DFT results

optB88-vdW//rev-vdW-DF2 run on dissociation of adsorbed Si₂Cl₆ into adsorbed SiCl₂SiCl₃ and adsorbed Cl on the Si-terminated (011) surface of IrSi (b < a < c setting) precovered with 10.2 P per nm², 1.57 nm² surface supercell (remark: the same calculation in rev-vdW-DF2 missed its lab check on clean surfaces' barriers; the surface itself rearranges; the layer rearranges into a higher form than its reference, and a lower one may exist; an adsorbed state may be short-lived; the saddle has no imaginary mode on a rigid slab; DFT didn't follow the whole path) finished: reverse activation barrier from the separately adsorbed products = 0.41 eV
r2SCAN+rVV10//rev-vdW-DF2 run on the reaction SiH* → H* + Si* on Si-terminated Mo3Si(110) precovered with 14.8 Si per nm², 1.35 nm² cell (remark: the same calculation in rev-vdW-DF2 missed its lab check on clean surfaces' barriers; the surface itself rearranges; the layer has a lower arrangement that the search missed) finished: reverse activation barrier from the separately adsorbed products = 0.73 eV
rev-vdW-DF2 run on HCHO* decomposition to HCO* and H* on the (0001) face of ruthenium carrying 2.5 acetylacetonate groups per square nanometer, 1.59 nm² cell, acac: acetylacetonate (remark: this method missed its lab check on clean surfaces' barriers; an adsorbed state may be short-lived) finished: reverse activation barrier from the separately adsorbed products = 0.84 eV
optB88-vdW//rev-vdW-DF2 run on the reaction Al(CH3)* → Al* + CH3* on Al/Ir-terminated IrAl(110) precovered with 9.8 Al per nm², 1.02 nm² cell (remark: the same calculation in rev-vdW-DF2 missed its lab check on clean surfaces' barriers; the search may have missed a lower arrangement of the layer) finished: reverse activation barrier from the separately adsorbed products = 0.74 eV, energy of the transition state less that on the clean surface, both relative to the gas = -0.16 eV
r2SCAN+rVV10//rev-vdW-DF2 run on reaction Si2H6* → 2 SiH3* on Si-terminated tetragonal MoSi2(112) precovered with 4.0 N(CH3)2 per nm², 1.24 nm² surface supercell (remark: the same calculation in rev-vdW-DF2 missed its lab check on clean surfaces' barriers; an adsorbed state may be short-lived; the barrier may be too high, as the path starts above the reactants' lowest state) finished: reverse activation barrier from the separately adsorbed products = 1.79 eV
RPBE//rev-vdW-DF2 run on Si₃H₈* → SiH₃SiHSiH₃* + H* step on Co/Si-terminated CoSi(100) carrying 1.3 preadsorbed N,N'-diisopropylacetamidinate (iPr-amd) ligands per nm², 1.56 nm² cell, iPr-amd: N,N'-diisopropylacetamidinate finished: reverse activation barrier from the separately adsorbed products = 0.07 eV, energy of the transition state relative to the gas-phase reactant = -0.80 eV
optB88-vdW//rev-vdW-DF2 run on elementary step AlI* → Al* + I* on the mixed Al/Co-terminated CoAl(110) surface bearing 5.5 pre-adsorbed P per nm², 0.91 nm² surface supercell (remark: the same calculation in rev-vdW-DF2 missed its lab check on clean surfaces' barriers) finished: reverse activation barrier from the separately adsorbed products = 0.32 eV, energy of the transition state relative to the gas-phase reactant = -1.66 eV
r2SCAN+rVV10//rev-vdW-DF2 run on the reaction SiH2I2* → SiH2I* + I* on Si-terminated PtSi(011) (axes b < a < c) precovered with 17.7 Pt per nm², 1.58 nm² cell (remark: the same calculation in rev-vdW-DF2 missed its lab check on clean surfaces' barriers; the surface itself rearranges; an adsorbed state may be short-lived; the saddle is mainly another motion than the bond's breaking; further bonds break past the saddle) finished: reverse activation barrier from the separately adsorbed products = 1.66 eV
rev-vdW-DF2 run on fragmentation of adsorbed SiH₂I₂ into adsorbed SiHI₂ and one hydrogen adatom on the Si-terminated (111) face of C54 TiSi₂ precovered with iodine at an areal density of 5.9 atoms/nm², 1.36 nm² surface supercell (remark: this method missed its lab check on clean surfaces' barriers; the surface itself rearranges; the layer rearranges into a higher form than its reference, and a lower one may exist; the layer has a lower arrangement that the search missed; only an estimate, as no saddle converged) finished: reverse activation barrier from the separately adsorbed products = 1.32 eV
r2SCAN+rVV10//rev-vdW-DF2 run on surface step AlH(CH₃)₂(ads) → AlH(CH₃)(ads) + CH₃(ads) on Al/Ni-terminated NiAl(110) with a preadsorbed Cp coverage of 2.4 nm⁻², 1.64 nm² surface supercell (remark: the same calculation in rev-vdW-DF2 missed its lab check on clean surfaces' barriers; the search may have missed a lower arrangement of the layer) finished: reverse activation barrier from the separately adsorbed products = 0.38 eV
RPBE//rev-vdW-DF2 run on bond scission in SiH₃CH₃* to give CH₃* and SiH₃* on the NiSi(111) slab terminated by Ni and Si and precovered with silicon at 2.6 atoms/nm², 1.16 nm² surface supercell finished: reverse activation barrier from the separately adsorbed products = 2.57 eV, energy of the transition state relative to the gas-phase reactant = 1.99 eV
RPBE//rev-vdW-DF2 run on reaction SiHCl₃* → SiCl₃* + H* on Ni-terminated δ-Ni₂Si(100) (axes b < a < c) precovered with 2.9 PF₃ per nm², 1.05 nm² surface supercell (remark: the layer rearranges into a higher form than its reference, and a lower one may exist) finished: reverse activation barrier from the separately adsorbed products = 0.35 eV, energy of the transition state relative to the gas-phase reactant = 0.21 eV, energy of the transition state less that on the clean surface, both relative to the gas = 0.77 eV
rev-vdW-DF2 run on the reaction Si3H8* → SiH3SiHSiH3* + H* on Si-terminated tetragonal WSi2(112) precovered with 12.9 O per nm², 1.24 nm² cell (remark: this method missed its lab check on clean surfaces' barriers; the surface itself rearranges; may include a further rebuilding of the surface) finished: reverse activation barrier from the separately adsorbed products = 1.44 eV, energy of the transition state relative to the gas-phase reactant = 0.43 eV
RPBE//rev-vdW-DF2 run on the reaction AlH(CH3)2* → Al(CH3)2* + H* on Al-terminated Al3Ta(110) precovered with 17.9 Ta per nm², 1.4 nm² cell finished: reverse activation barrier from the separately adsorbed products = 0.68 eV, energy of the transition state relative to the gas-phase reactant = -2.46 eV, energy of the transition state less that on the clean surface, both relative to the gas = -1.90 eV